Calculated properties

Sc substituting for La in LaMnF5 in C2/c (1 in 4) was studied in DFT (r2SCAN) (remark: not the ground state), where its lattice constant a equals 9.314 Å, its lattice constant b equals 6.851 Å, its lattice constant c equals 7.852 Å, its mean distance from the doped site to its 7 nearest neighbours equals 2.116 Å and its change in volume per atom equals -5.710 %.
Within DFT (PBEsol), v(Si) (q = 0) (site 1 of 2) in SnGeSi2O8 in P2 (periodic cell with 24 atoms) is found to have a net spin moment of the cell of 4 μB and a largest spin moment on one atom of 0.477 μB.
Within N12, a (010) film of Nb2C (about 8 Å thick) is found to have a density of states within about 0.2 eV of the Fermi level of 0.719 states/eV per atom.
The (101) facet of tungsten digermanide (WGe2) in I4/mmm (12.3 Å thick) was studied in DFT-LDA, where its density of states within about 0.2 eV of the Fermi level equals 0.405 states/eV per atom.
Within HISS, a neutral As vacancy in ZrNbCAs in P-3m1 (32-atom cell) is found to have a density of states within about 0.4 eV of the Fermi level of 0.239 states/eV per atom.
Pb3S2Se in Immm was studied in DFT (r2SCAN), where its volume equals 27.6 Å³ per atom.
Within hybrid DFT (HSE06), a neutral Ga interstitial in ScInGaN3 in Cm (36-atom cell, from the pure elements) (remark: doubtful: it includes the strain energy of another functional's geometry) is found to have a defect formation energy of 4.91 eV.
Within DFT-LDA, the Ag2Te2S (010) surface in C2/m (8.5 Å thick) is found to have a density of states within about 0.2 eV of the Fermi level of 0.360 states/eV per atom.
Mo(Fe) (next to 7 Fe, 3 Ni and 4 P) in Fe2NiP in P1 (1-in-16 replacement) was studied in DFT (r2SCAN), where its substitution energy equals 0.17 eV.
Within DFT (r2SCAN), Hf6CoP2 in P31m is found to have a density of states within about 0.4 eV of the Fermi level of 0.637 states/eV per atom.
The (100) surface of Ca2Sc2Sb2P in I4/mmm (9.7 Å film) was studied in hybrid DFT (HSE06), where its density of states within about 0.2 eV of the Fermi level equals 0.310 states/eV per atom.
Within PET-OMat-S (machine-learned potential), Rh(Co) (q = 0) in RhCo3 in P63/mmc (24-atom simulation cell, Co-rich chemical potentials) is found to have a defect formation energy of 0.10 eV.